Nd3Ni2Ga3 in Cmcm, no. 63 by DFT (r2SCAN) → shear modulus 21 GPa, Young's modulus 58 GPa
ThFe2SiC in Cmcm, no. 63 by DFT (r2SCAN) → shear modulus 90 GPa, Young's modulus 223 GPa
zinc-blende cadmium sulphide by DFT (r2SCAN) → shear modulus 17 GPa, Young's modulus 47 GPa; vs experiment: CdS (P63mc): Young's modulus 45 GPa; CdS (hexagonal, P63mc): shear modulus 15 GPa (293 K, polycrystal average from single-crystal data)
Nb12InSn3 in Pmmm, no. 47 by DFT (PBEsol) → shear modulus 31 GPa, Young's modulus 88 GPa
Y4Ge3 in I-43d, no. 220 by DFT (r2SCAN) → shear modulus 46 GPa, Young's modulus 114 GPa
Nb2W5 in R-3m, no. 166 by DFT (r2SCAN) → shear modulus 119 GPa, Young's modulus 313 GPa
SmPdSn in Pnma, no. 62 by DFT (r2SCAN) → shear modulus 40 GPa, Young's modulus 104 GPa
NbMo2O6 in P4_2/mnm, no. 136 by DFT (PBEsol) → shear modulus 107 GPa, Young's modulus 279 GPa
MnNi9Ga2 in P4/mmm, no. 123 by DFT (r2SCAN) → shear modulus 91 GPa, Young's modulus 237 GPa
Ba8Rh7SbF40 in P-1, no. 2 by DFT (r2SCAN) → shear modulus 26 GPa, Young's modulus 68 GPa
Ho4Sb3 in I-43d, no. 220 by DFT (r2SCAN) → shear modulus 34 GPa, Young's modulus 88 GPa
rock-salt cadmium oxide by DFT (r2SCAN) → shear modulus 53 GPa, Young's modulus 143 GPa